SevenNet-0 (machine-learned potential) run on zirconium carbosulfide MAX phase finished: formation enthalpy = -1.35 eV atom⁻¹
WC run on Li2BiAsO6 (space group P4/m) (remark: doubtful: it includes the strain energy of another functional's geometry) finished: formation enthalpy = -1.05 eV atom⁻¹
PBE+U run on NaSr4V3O12 (space group Im-3m) finished: formation enthalpy = -2.77 eV atom⁻¹
PET-OMat-S (machine-learned potential) run on GdYP2 (space group R-3m) finished: formation enthalpy = -1.64 eV atom⁻¹
r²SCAN+D4 run on 2H β-gallium(II) selenide (remark: doubtful: it includes the strain energy of another functional's geometry) finished: formation enthalpy = -0.67 eV atom⁻¹ [experiment: GaSe (phase not stated): formation enthalpy = -0.82391 eV/atom (298 K)]
DFT (PBE) run on InGaAlP3 (space group P3m1), 17% unlike-species pairs, P3m1 ordering finished: formation enthalpy = -0.40 eV atom⁻¹
SCAN run on V13Cu3 (space group P4/mmm) (remark: doubtful: it includes the strain energy of another functional's geometry) finished: formation enthalpy = 0.06 eV atom⁻¹
DFT-LDA run on GaAlP2 (space group P-4m2) finished: formation enthalpy = -0.50 eV atom⁻¹
PET-OMat-S (machine-learned potential) run on ZrPtP2Br2 (space group Pm) (remark: doubtful: it includes the strain energy of another functional's geometry) finished: formation enthalpy = -0.55 eV atom⁻¹
RPBE run on ZrPtSi4 (space group Amm2) (remark: doubtful: it includes the strain energy of another functional's geometry) finished: formation enthalpy = -0.22 eV atom⁻¹
MACE-MPA-0 (machine-learned potential) run on TaNiAl (space group Cmmm) (remark: doubtful: it relaxed to a cell whose proportions differ from the given one's by over 8%) finished: formation enthalpy = -0.26 eV atom⁻¹
PET-OMAD-S+D3(BJ) (machine-learned potential) run on NaLiSe2 (space group P-6m2) finished: formation enthalpy = -0.84 eV atom⁻¹
DFT (PBE) run on GaAlN2 (space group P3m1) finished: formation enthalpy = -0.93 eV atom⁻¹
WC run on lithium bismuthate (LiBiO3) (space group R-3c) (remark: doubtful: it includes the strain energy of another functional's geometry) finished: formation enthalpy = -1.24 eV atom⁻¹
DFT-LDA run on Bi3SbTe6, 2D slab finished: formation enthalpy = -0.12 eV atom⁻¹
MACE-MPA-0 (machine-learned potential) run on cubic pyrochlore cadmium pyroniobate finished: formation enthalpy = -2.19 eV atom⁻¹
r2SCAN meta-GGA run on CuSnO2 (space group P4/nmm) (remark: doubtful: it includes the strain energy of another functional's geometry) finished: formation enthalpy = -0.99 eV atom⁻¹
SCAN run on GeSi5 (space group P3m1) (remark: doubtful: it includes the strain energy of another functional's geometry) finished: formation enthalpy = 0.01 eV atom⁻¹
TPSS run on PdAuSn8 (space group C222) (remark: doubtful: it includes the strain energy of another functional's geometry) finished: formation enthalpy = -0.22 eV atom⁻¹
revPBE+D3(BJ) run on CaGa2Si2O8 (space group P-3c1) (remark: doubtful: it includes the strain energy of another functional's geometry) finished: formation enthalpy = -2.50 eV atom⁻¹
r2SCAN meta-GGA run on LaAgOSe (space group P3m1) finished: formation enthalpy = -1.87 eV atom⁻¹
PBE+D3(BJ) run on lead monoxide (PbO) (space group Pmn21) finished: formation enthalpy = -1.07 eV atom⁻¹ [experiment: PbO (phase not stated): formation enthalpy = -52.5 kcal/mol (298 K)]
PBE+D3 run on K6NBr3 (space group Fm-3m) (remark: doubtful: it includes the strain energy of another functional's geometry) finished: formation enthalpy = -0.93 eV atom⁻¹
PET-MAD-S 1.6 (machine-learned potential) run on InBAsSb (space group Pm) finished: formation enthalpy = 0.22 eV atom⁻¹